{"compound": "PdPtFe", "space_group": "P3m1", "method": "DFT (PBEsol)", "remark": "not the ground state", "total magnetic moment per atom [μB/atom]": 1.22}
{"compound": "V2CdO5", "space_group": "Pmmn", "method": "PBE+U", "total magnetic moment per atom [μB/atom]": 0.00}
{"compound": "V2SrBaS6", "space_group": "P-6m2", "method": "hybrid DFT (HSE06)", "total magnetic moment per atom [μB/atom]": 0.20}
{"compound": "rock-salt NiO", "system": "+2.4% equibiaxial strain in (001), other strain components zero", "method": "LDA (VWN)", "remark": "not the ground state; doubtful", "total magnetic moment per atom [μB/atom]": 0.37}
{"compound": "Ba4CrTaO8", "space_group": "Cmmm", "method": "DFT (r2SCAN)", "total magnetic moment per atom [μB/atom]": 0.00}
{"compound": "NiCoO2", "space_group": "R-3m", "method": "PBE+U", "total magnetic moment per atom [μB/atom]": 0.25}
{"compound": "MnTe2", "space_group": "Pa-3", "method": "LAK", "total magnetic moment per atom [μB/atom]": 1.67}
{"compound": "ScFeO3", "space_group": "R32", "method": "DFT (PBE)", "remark": "not the ground state", "total magnetic moment per atom [μB/atom]": 1.00}
{"compound": "Ba3FeN3", "space_group": "P63/m", "method": "DFT (PBE)", "total magnetic moment per atom [μB/atom]": 0.00}
{"compound": "A15 V3Ge", "space_group": "Pm-3n", "system": "same cell size and shape as V3Si", "method": "rVV10", "total magnetic moment per atom [μB/atom]": 0.00}
{"compound": "Sn2V2Te5", "space_group": "P-3m1", "method": "rVV10", "total magnetic moment per atom [μB/atom]": 0.46}
{"compound": "FeOCl", "system": "nanosheet", "method": "DFT (PBEsol)", "remark": "not the ground state", "total magnetic moment per atom [μB/atom]": 1.29}